Calculated properties

Cl2K4S (I4_1/amd) / r2SCAN+rVV10 / calculated density 1.93 g cm⁻³ / energy relative to competing phases 43 meV atom⁻¹ / atomization energy per atom 3.15 eV atom⁻¹
AsInSe (Pnma) / r²SCAN / heat of formation -0.43 eV atom⁻¹
clinoenstatite-type GeMgO3 / r²SCAN / hole polaron level depth (ε_pol − E_VBM) 2.00 eV / self-trapped hole (STH) binding energy 0.697 eV
Fe3Li5Mn2O10 (P-1) / r2SCAN+U / magnetization M 0.00 μB/atom
Bi5LaO9 (Cm) / r2SCAN+rVV10 / magnetization M 0.00 μB/atom
Ga8N7O16PZn16 (Pm), gap: own, wavelength: 589, thickness: 500 / r2SCAN with independent particles and B3LYP's gap, at 589 nm / refractive index at 589 nm (for photon energies below the direct gap) 2.21 / birefringence Δn at 589 nm for a photon energy below the direct gap 0.046
AsSSc3 (Pnma) / PBEsol / magnetization M 0.00 μB/atom
CsCuF4 (I4/mcm) / r2SCAN+U / magnetization M 0.00 μB/atom
Be2GeP4Si (I-4) / the study of doping limits (r2SCAN+rVV10, against HSE06's band edges) / depth of the n-type pinning level below the bottom of the conduction band -0.37 eV / p-type Fermi level limit above E_v -0.09 eV
C27Si26Ti (F-43m), (311) facet / r²SCAN (remark: may be polar) / surface energy per unit area 3.77 J/m^2
SrIrP (P213) / r²SCAN / calculated density 8.10 g cm⁻³ / energy relative to competing phases -138 meV atom⁻¹ / atomization energy per atom 5.23 eV atom⁻¹ / DOS at the Fermi level 0.21 per eV per atom
InSn3Te4 (P4/mmm), H at an interstitial site / r2SCAN+rVV10 / interstitial hydrogen binding energy -0.93 eV / volume change on inserting one H atom 8.3 Å³ / change in the cell's net magnetic moment due to a single hydrogen interstitial 0.00 μB
Ga3Hf3Nb2 (P6_3/mcm), (21-31) facet / r²SCAN / surface energy per unit area 2.31 J/m^2
Tb2PdO4 (Cmce) / r²SCAN (remark: 4f moments left out) / magnetization M 0.00 μB/atom
anhydrite (CaO4S), (100) facet / the study of adsorption in HSE06+D4 (starting from r2SCAN+rVV10's structures) / HSE06-D4 E_ad of H 2.21 eV
CdInPSe (R3m) / an optimally tuned hybrid (PBE-based) / tuned short-range exact-exchange mixing parameter 23.5 % / spread Ω of the Wannier function used in the optimal tuning 3.59 Å²